DFT results

formula & space group & case & theory & remark & result \\
\hline
Sr$_{2}$CaPd$_{3}$Sb$_{4}$ & P$\bar{4}$m2 & neutral Sb vacancy ($\mathrm{V_{Sb}}$) (site 1 of 3), 30-atom simulation cell & GGA-PBEsol & - & density of electronic states g(E) within roughly 0.4 eV on either side of the Fermi level 0.441 states/eV per atom \\
Nb2W2S7Te & P1 & neutral Nb vacancy (4-fold site), 24-atom cell, from the pure elements & r²SCAN+SOC & doubtful: it includes the strain energy of another functional's geometry & formation enthalpy 4.5 eV \\
MgHfNiZn(110) surface & F$\bar{4}$3m & 11.1 Å thin film & r²SCAN & - & WF 4.1 eV \\
Sc5Sn3 & P63/mcm & Bi substituting for Sn, 1 in 12 & DFT-LDA & - & density of electronic states g(E) within roughly 0.4 eV on either side of the Fermi level 0.833 states/eV per atom \\
Cs$_{2}$Hg$_{2}$Br$_{2}$I$_{3}$Cl & Pm & - & SevenNet-0 (machine-learned potential) & doubtful: it relaxed to a cell whose proportions differ from the given one's by over 8% & frequency of the highest optical mode at Γ in the computed cell 216.6 cm⁻¹ \\
NbPt$_{2}$Pd$_{6}$(100) surface & C2/m & 11.1 Å thin film & HSE12s & - & calculated band-gap energy 0.0 eV \\
InGa$_{3}$Al$_{4}$P$_{8}$ & R3m & neutral P vacancy ($\mathrm{V_{P}}$) (site 8 of 8), 48-atom simulation cell & GGA-PBEsol & - & max. atomic spin moment m$_{s}$ 0.072 μB \\
Zr$_{4}$IrPt$_{7}$Ag$_{4}$ & C2/m & two dopants in close proximity & GGA-PBEsol & - & density of electronic states g(E) within roughly 0.4 eV on either side of the Fermi level 0.377 states/eV per atom \\
TaCuGe & Pnma & (001) surface, 7.4 Å film & HSE12s+SOC & doubtful: it includes the strain energy of another functional's geometry & surface energy γ 2.2 J/m^2 \\
PtPdNi$_{2}$(11$\bar{2}$0) surface & R3m & 4.0 Å thin film & EAM (force field) & - & surface energy γ 2.2 J/m^2 \\
alpha-cristobalite beryllium fluoride(001) surface & - & 9.9 Å thin film & HSE12 & - & calculated band-gap energy 9.6 eV \\
Mg$_{7}$ZnSeTe$_{7}$ & Pmm2 & - & r²SCAN & - & calculated band-gap energy 2.4 eV \\